CaC₂N₂Se₂ (C2/c, no. 15), +3.6% [010] uniaxial strain, lateral dimensions fixed / r2SCAN0 / calculated minimum direct band gap 5.138 eV
Ga₄AlP₂Bi₃ (Cm, no. 8) / TPSS / density of states within about 0.4 eV of the Fermi energy 0.065 states/eV per atom
BeMn₃Te₄ (P3m1, no. 156) / GGA-PBEsol (remark: not the ground state) / V/N 28 Å^3/atom
CsCl₂ (I4/mmm, no. 139) / r2SCAN meta-GGA / static dielectric constant κ 9
V3SnO8 (Immm) / GGA-PBEsol / magnetic moment 0.2 μB/atom
Ti₃Ru (Immm, no. 71) / PET-OMat-S (machine-learned potential) / G_VRH 58.42 GPa / Hill-averaged Young's modulus 153.9 GPa / Poisson's ratio ν_H in the Hill approximation 0.317 / polycrystalline longitudinal sound velocity 5.819 km s⁻¹ / aggregate shear-wave velocity V_S 3.011 km s⁻¹ / Debye temperature from elastic wave velocities 400.2 K
Y₄OS₃ (Cmmm, no. 65) / GGA-PBEsol / bulk elastic modulus 110 GPa
HgBe₃S₃Se (R3m, no. 160), +2% [112̄0] uniaxial strain, lateral dimensions fixed / vdW-DF2 / energy difference ΔE with respect to the unstrained lattice 2.240 meV/atom / axial stress under uniaxial loading (tensile positive) 1.950 GPa
Ta₂VSi₂ (P4/mbm, no. 127) / HSE06 hybrid DFT / V/N 15 Å^3/atom
PbSnSe₂ (P4/nmm, no. 129) / HSE06 hybrid DFT / V/N 28 Å^3/atom
Sr₆Mg₃ZnCu₂ (Cmmm, no. 65) / HSE06 hybrid DFT / density of states within about 0.4 eV of the Fermi energy 0.741 states/eV per atom / G_VRH 11.75 GPa / Hill-averaged Young's modulus 29.97 GPa / frequency of the highest optical mode at Γ in the computed cell 162.6 cm-1 / Sr₂MgZn–Sr₂MgCu mixing energy (P4/mmm endmembers as reference) 4.963 meV/atom / Poisson's ratio ν_H in the Hill approximation 0.276
Sr₂AuP (R3m, no. 160) / PET-OMAD-S (machine-learned potential) / V/N 30 Å^3/atom
NaKSeS (P3m1, no. 156) / r2SCAN meta-GGA / V/N 29 Å^3/atom
L10 VPt, +1% equibiaxial strain in (001) / HSE06 hybrid DFT (remark: without LO-TO splitting) / maximum zone-center phonon frequency (no LO-TO splitting) 238 cm-1
Cu₂Al₃ (P3̄m1, no. 164) / DFT-LDA / V/N 14 Å^3/atom
Au₅Ag (Cmmm, no. 65), +1% [010] uniaxial strain, lateral dimensions fixed / BEEF-vdW / density of states within about 0.2 eV of the Fermi energy 0.292 states/eV per atom / energy difference ΔE with respect to the unstrained lattice 0.669 meV/atom / axial stress under uniaxial loading (tensile positive) 1.221 GPa
In₄N₃P (P3m1, no. 156) / r2SCAN meta-GGA / lowest optical-branch frequency at the BZ center (negative for an imaginary mode) 45.24 cm-1
Cd₃Se₂Te (P3m1, no. 156), -1.5% equibiaxial strain in (0001) / SevenNet-0 (machine-learned potential) (remark: without LO-TO splitting) / maximum zone-center phonon frequency (no LO-TO splitting) 177 cm-1
Mg₄Sc₄ZnCu (Cmmm, no. 65) / DFT-LDA / density of states within about 0.2 eV of the Fermi energy 1.067 states/eV per atom
Pb₂AlNbO₆ (I4/m, no. 87) / Hartree-Fock / calculated minimum direct band gap 11.68 eV
Pt₃Cu₂ (R3̄m, no. 166) / HSEsol / calculated E_g 0.0 eV
Pb₂ZrTiO₆ (Cm, no. 8) / MACE-MPA-0 (machine-learned potential) (remark: without LO-TO splitting) / maximum zone-center phonon frequency (no LO-TO splitting) 684 cm-1
CsMgBeF5 (P1) / r2SCAN meta-GGA / m_e* 0.59 m_e
LaInSe2 (Amm2) / DFT-LDA / bulk elastic modulus 69 GPa